Simulation summary

Within HSE06 ΔSCF on r2SCAN+rVV10 geometries, a C atom (bonded to H, N and C; one of 2 alike) of intact adsorbed pyridine on amorphous Ta2O5 with 4.7 OH per nm² (coverage 0.79 per nm²) (remark: its lab check passed, but had no case like this; one small patch, and a learned potential made the glass; the surface is metastable, as it has a lower form) is found to have a C 1s BE (vs. E_vac of the adsorbate-free surface, one-point calibration to experiment) of 290.54 eV. An N atom (in C8H24N4Ta; bonded to 2 C and Ta, and to Ni of the surface) of reacted Ta(NMe2)5 (split into C8H24N4Ta (on Ni and Si) and C2H6N (on Ni and Si)) on clean (010) face of orthorhombic NiSi (Pnma, shortest axis b) (adsorbate coverage of 0.44 per nm²) was studied in r2SCAN ΔSCF on r2SCAN+rVV10 geometries (remark: its lab check passed, but had no case like this; the thin slab distorts; the surface is metastable, as it has a lower form; other products may be lower), where its N 1s BE (vs. EF, one-point calibration to experiment) equals 399.26 eV. Within r2SCAN-D4/SMD//B3LYP-D4, Zr-O bond breaking by H3PO4(aq) in ZrO2 modeled as a Zr(OH)3-OZr(OH)3 cluster (4 additional explicit waters, etchant concentration 1 mol L⁻¹, via initial coordination of the entering ligand to the metal, not the lowest route located) (remark: this method missed its lab check; the metal has fewer neighbors than in many solids, so may react far more easily than its film; the metal may hold too few waters; ωB97M-V's barriers on metals are below measured ones; forms with a further bridge, which can be much lower, were left out) is found to have a ΔG‡ at 25 °C (maximum rise in G from the reactants or any prior minimum) of 56.3 kJ mol⁻¹. Within r2SCAN+rVV10, GaN (10-10) surface, bare before adsorption, with 12.2 × 10¹⁴ H atoms/cm² adsorbed (0.99 nm^2 surface supercell) is found to have a valence band edge of the top half of the slab, referenced to the vacuum level of -6.13 eV and a lowest empty level of the top half of the slab, measured from vacuum of -2.26 eV. Within DD-r2SCAN + one-dimensional multiphonon theory with HSE06 coupling, a vanadium substitutional on Al in rhombohedral lanthanum aluminum oxide (M_tot = 1 μ_B at q = +1, M_tot = 2 μ_B at q = 0) (remark: the carrier changes its orbital on the way; from an extrapolated curve; other routes probably dominate; depends on where the coupling is taken; such values missed their lab check badly, and real capture can be far faster) is found to have a direct multiphonon electron capture cross-section at 300 K, charge state +1 of 3.1e-24 cm². Within RPBE//rev-vdW-DF2, the reaction CH3CO* → CH3C* + O* on Rh(100) is found to have an activation energy from the adsorbed reactant of 0.95 eV. Within r2SCAN+rVV10, the removal of one surface atom as IrCl(g) on clean Ir(100) surface after uptake of 10.2 Cl atoms/nm² (1.18 nm^2 surface supercell) (remark: not checked against measurements; an upper bound) is found to have an E_rem, lowest value among the sites found, any ligands sourced from the surface of 7.13 eV. The band of the Hf-O stretch of OH bonded to two Hf (mixed with the antisymmetric Hf-O stretch of O bonded to three Hf and Mo; one mode per cell) at the reacting site after the step O-H* + MoF6 → O-MoF5* + HF on hydroxyl-terminated monoclinic HfO2(-111) with 2.3 terminal and 2.3 bridged OH per nm² (supercell cross-section 1.3 nm²) was studied in PBEsol (remark: other bonds also changed, which the equation doesn't show; the product may have lower forms), where its average bond length for the stretching mode equals 2.045 Å.